## Σ37 (750)[001] symmetric tilt grain boundary in bcc Ta
GGA-PBEsol results
remark: the same calculation in r2SCAN missed its lab check
GBE (grain boundary energy): 1.141 J m-2

## amorphous InGaZnO4 quenched at 270 K/ps, In atom (with a share of the trapped electrons; neighbours O at 2.10, 2.20, 2.36 and 2.37 Å; nearest metal Ga at 2.64 Å; 2.53 Å from the defect) at interstitial H (charge -1; as a hydroxyl; nearest metals Zn at 2.4 Å, Zn at 2.4 Å, In at 2.5 Å, Ga at 2.6 Å and In at 2.6 Å)
HSE06 on r²SCAN geometries results
remark: such values missed their lab check, which had only other elements; a learned potential made the glass; metals trap two of the electrons, and in HSE06 such forms are almost never as stable as charge +1
quadrupole coupling constant C_Q of ¹¹⁵In: -408 MHz
EFG asymmetry parameter η: 0.35